DFT results

When a clean Σ9(221) boundary in iridium is calculated with r2SCAN (our DFT code, on a learned potential's structure), the specific grain boundary resistance is 0.6417 fΩ m². When In for Si in plane 2 (site 2, with 1 Ti and 4 Si as neighbours) at a contact of amorphous Ti0.50Si0.50 on Si, sample 3 is calculated with r2SCAN (VASP, relaxed, spin orbit: False), the segregation energy with respect to a bulk site is -1.28 eV, the electron Schottky barrier shift ΔφBn is 0.170 eV and the dopant-induced volume change is 9.43 Å3. We ran LDA (SIESTA, unrelaxed, minimal basis) on the oxygen-decorated Σ5(210) grain boundary of copper (solute in interstice 1, 2-fold supercell) and found that its specific grain boundary resistance is 0.5619 fΩ m². When B for Si in plane 3 (site 2, with 4 Si as neighbours) at a contact of amorphous Ti0.33Si0.67 on Si, sample 3 is calculated with a tunnelling model on HSE06+SOC (our DFT code), the log base 10 of the area-specific contact resistance in Ω cm² is -9.38. We ran PET-MAD (a learned potential) on the S-doped Cu Σ5(100) twist GB (interstitial site 1) and found that its average segregation energy per defect is -0.242 eV, its boundary energy γ is 0.699 J m-2 and its excess volume ΔV/A is 0.591 Å. We ran BEEF-vdW (Quantum ESPRESSO, free layers: 2, layers: 4) on an O-covered Pt monolayer on Pt/Nb(110) under a strain of +2% (remark: may be unconverged) and found that its ΔWF at 1/4 ML coverage is 0.22 eV. We ran r2SCAN (VASP, relaxed, cutoff ev: 450, force limit: 0.01, spin orbit: False) on the tin impurity occupying silicon site 4 in plane 5, surrounded by 4 Si, at an amorphous Ti0.33Si0.67 contact on silicon (sample 4) and found that its segregation energy with respect to a bulk site is -0.0932 eV, its electron Schottky barrier shift ΔφBn is -0.0182 eV and its dopant-induced volume change is 6.07 Å3. We ran the mean of r2SCAN and BEEF-vdW on chemisorbed O on 1 ML Pt/Ru(0001) after dosing 3 L of O2 at 350 K and found that its differential adsorption energy of atomic oxygen at the coverage reached is -0.368 eV and its adsorption energy averaged over all adsorbed O atoms is -0.309 eV. We ran BEEF-vdW (Quantum ESPRESSO, free layers: 2, layers: 4) on O adsorbed on monolayer Pt on Ag(111) under +3.4% strain and found that its adsorption energy E_ads of O at 1/4 monolayer is -1.73 eV, its incremental adsorption energy of O from 1/4 to 1/2 ML coverage is -1.22 eV and its differential O chemisorption energy (1/2 → 1 ML) is 0.266 eV. When P for Ge in the film (site 6, with 7 Ti, 1 Ge and 1 Si as neighbours) at a contact of amorphous Ti0.50(Si,Ge)0.50 on Si0.5Ge0.5, sample 4 is calculated with PET-MAD (a learned potential, unrelaxed), the segregation energy with respect to a bulk site is -0.707 eV. When the Ge hop NH (O site) → Si⁴⁺ → O at SiO2/Si(001) (model A, around site 1, Si-O-Si = 118° and 132°) is calculated with PET-MAD (a learned potential), the site energy difference (final site minus initial site) is -0.543 eV and the migration energy barrier is 0 eV. When a Σ3(111) grain boundary in Mo with C in hole 1, in a 3-fold cell is calculated with PET-MAD (a learned potential, grain ang: 18, relaxed ang: 13), the average segregation energy per defect is -1.57 eV, the boundary energy γ is 1.31 J m-2 and the excess volume ΔV/A is 0.267 Å. We ran HSE06 (VASP) on an oxygen adlayer on a Pd(111) slab strained by +4% and found that its adsorption energy E_ads of O at 1/4 monolayer is -1.46 eV, its incremental adsorption energy of O from 1/4 to 1/2 ML coverage is -0.906 eV and its ΔWF at 1/4 ML coverage is 0.72 eV. We ran PET-MAD (a learned potential) on Si hopping along O-Sn(for Si⁴⁺)-O at a rough Si(001)/SiO2 interface (around 25: Si-O-Si 146° and 135°) and found that its form. energy w.r.t. the atom in c-Si is 2.68 eV and its site energy difference (final site minus initial site) is -1.28 eV. We ran ωB97M-V (PySCF) on H3Sn–I bond insertion by SiHF and found that its dissociation energy of the complex back to reactants is 33.69 kJ/mol, its insertion TS energy relative to isolated reactants is -12.07 kJ/mol and its product energy relative to separated reactants is -176.33 kJ/mol. When the platinum jump along Si(IV)-O-Si(IV) in amorphous SiO2 model A (across bridge 18, Si-O-Si bond angle of 132°) is calculated with HSE06, the site energy difference (final site minus initial site) is 0.637 eV and the migration energy barrier is 0.922 eV. When P diffusion via the O-Si⁴⁺-O pathway in amorphous SiO2 (model D, site 1, Si-O-Si bond angles of 112° and 124°) is calculated with HSE06 (CP2K, on a learned potential's structure), the form. energy w.r.t. the atom in c-Si is 3.42 eV and the migration energy barrier is 2.46 eV. When oxygen on a monolayer of Be on Co(0001) at -4.8% strain is calculated with PET-MAD (a learned potential), the adsorption energy E_ads of O at 1/4 monolayer is -5.08 eV, the incremental adsorption energy of O from 1/4 to 1/2 ML coverage is -5.09 eV, the differential O chemisorption energy (1/2 → 1 ML) is -2.70 eV and the perpendicular stretch frequency ν⊥ of O adatoms at 1/4 ML is 520 cm⁻¹. When the tin dopant replacing germanium at site 8 of atomic plane 5 (coordinated by 1 Ge and 3 Si) at the interface between Si0.5Ge0.5 and amorphous Ti0.50(Si,Ge)0.50, wide sample 2 is calculated with r2SCAN (our DFT code, on VASP's structure), the segregation energy with respect to a bulk site is -0.0547 eV and the electron Schottky barrier shift ΔφBn is -0.00521 eV. When wide sample 4 of the Si/amorphous Ti0.50Si0.50 junction with Si replaced by Se at site 1 of the film (coordination shell of 2 Ti and 4 Si) is calculated with a tunnelling model on HSE06+SOC, the log base 10 of the area-specific contact resistance in Ω cm² is -9.14. We ran PET-MAD (a learned potential) on the C-decorated Ru (11-22) grain boundary (interstitial site 1 + loose substitutional site) and found that its average segregation energy per defect is 0.227 eV and its excess volume ΔV/A is 0.709 Å. When Al substituting for Si on the film side of the interface between Si and amorphous Ti0.62Si0.38 (sample 1, site 12, coordinated by 8 Ti and 1 Si) is calculated with r2SCAN (VASP, relaxed), the segregation energy with respect to a bulk site is 0.108 eV, the electron Schottky barrier shift ΔφBn is -0.00531 eV and the dopant-induced volume change is 1.58 Å3. We ran r2SCAN (VASP, relaxed, spin orbit: False) on the antimony dopant replacing germanium at site 3 of atomic plane 5 (coordinated by 2 Ge and 2 Si) at the interface between Si0.5Ge0.5 and amorphous Ti0.50(Si,Ge)0.50, sample 2 and found that its segregation energy with respect to a bulk site is -0.25 eV, its electron Schottky barrier shift ΔφBn is -0.676 eV and its dopant-induced volume change is 8.78 Å3. We ran r2SCAN (our DFT code, relaxing) on the Cu Σ5(310) GB with a vacancy at its large-volume site and found that its average segregation energy per defect is 0.206 eV, its excess volume ΔV/A is 0.926 Å and its specific grain boundary resistance is 0.3548 fΩ m².